First-principles data

## silicon-I, substitutional boron dopant next to a chromium interstitial defect, ground-state structure at each charge state q
HSE06 results
remark: a charge isn't stable at this strain
ΔEf at +2% biaxial strain in the (001) plane, lowest-energy defect orientation, q = +1, EF = E_VBM: 229 meV